DFT results

We ran r2SCAN+rVV10 on AgGaPo₂ (P3m1) and found that its volume is 34 Å³ per atom.
When AgK₃Te₂ (Ibam) is calculated with r²SCAN, the enthalpy of formation is -0.9 eV/atom.
We ran r²SCAN on Cu₂IrO₅Sr₂ (I4/mmm) and found that its maximum on-site magnetic moment is 0.66 Bohr magnetons, its volume magnetization μ_0M is 0.00 T, its absolute spin polarisation at the Fermi level is 0.00 % and its lowest energy among non-FM spin configurations, referenced to FM is -9 meV per magnetic atom.
We ran HSE06 on CuAu-type CuGaSe₂ and found that its calculated E_g^dir is 0.95 eV. In the lab, CuGaSe2 (chalcopyrite, I-42d) shows a band gap of 1.68 eV (300 K).
We ran r²SCAN on KGaSe2 (Cmc21) (no spin) and found that its enthalpy of formation is -1.0 eV/atom.
We ran r²SCAN on AlCr₂Mn₂ (R-3m) and found that its magnetic moment is 0.0 μ_B/atom.
When B₂BeN₂ (Pnnm) is calculated with r²SCAN, the bulk elastic modulus is 245 GPa.
We ran r2SCAN+U on AlO₄W (P-1) and found that its calculated band gap is 1.5 eV.
When PtSe₃W (P3) is calculated with r2SCAN+rVV10, the crystallographic density D_x is 9.71 g/cm³, the formation energy with respect to competing phases is 98 meV per atom, the cohesive energy E_c is 4.95 eV/atom and the density of states at the Fermi level is 0.16 per eV per atom.
When GeIn₂Se₂ (R3m) is calculated with r²SCAN, the magnetic moment is 0.0 μ_B/atom.
When a (1 1 1)-oriented surface of InRh₂V (Fm-3m) is calculated with r²SCAN, the work function is 3.7 eV.
When Cu₂In₂MgS₅ (Cm) is calculated with r²SCAN, the bulk elastic modulus is 70 GPa.
When GaO₅Sc₂Ti (P6₃/mmc) is calculated with r2SCAN+U, the crystallographic density D_x is 4.35 g/cm³, the formation energy with respect to competing phases is 369 meV per atom and the density of states at the Fermi level is 0.17 per eV per atom.
When Bi2InTe3 (P-3m1) is calculated with r2SCAN+rVV10, the enthalpy of formation is -0.3 eV/atom.
We ran r2SCAN+U on Mg13Cd2Zn3Ni3O21 (Cm) and found that its crystallographic density D_x is 5.09 g/cm³ and its formation energy with respect to competing phases is 49 meV per atom.
When BaSi₂Y₃ (Imm2) is calculated with r²SCAN (remark: the magnetic order is undecided), the maximum on-site magnetic moment is 0.33 Bohr magnetons, the volume magnetization μ_0M is 0.07 T and the absolute spin polarisation at the Fermi level is 21 %.